Computed values

Task: estimate the LDA result for orthorhombic TiWSi₄ [F222, no. 22].
Answer: formation enthalpy -0.5 eV atom⁻¹

Task: estimate the AM05 result for cubic perovskite PbHfO₃ (Pm-3m starting model) (remark: doubtful: it includes the strain energy of another functional's geometry).
Answer: formation enthalpy -2.5 eV atom⁻¹

Task: estimate the PBEsol result for tetragonal MgP₂O₆ [P4₂/mnm, no. 136] (remark: doubtful).
Answer: formation enthalpy -2.1 eV atom⁻¹

Task: estimate the LDA result for rhombohedral B₂NP [R3m, no. 160].
Answer: formation enthalpy -0.5 eV atom⁻¹

Task: estimate the PET-MAD-S 1.6 (machine-learned potential) result for hexagonal ScHfN₂F [P6̄m2, no. 187].
Answer: formation enthalpy -1.9 eV atom⁻¹

Q: What does PBEsol give for tetragonal InLiO [P4/mmm, no. 123]?
A: The formation enthalpy is -1.2 eV atom⁻¹.

Q: What does MACE-MPA-0 (machine-learned potential) give for a free-standing 2D crystal of ordered Hf₀.₅Ti₀.₅Se₃?
A: The formation enthalpy is -0.9 eV atom⁻¹.

Task: estimate the MACE-MPA-0 (machine-learned potential) result for Mg2HfZrO6 [P4/mmm].
Answer: formation enthalpy -2.7 eV atom⁻¹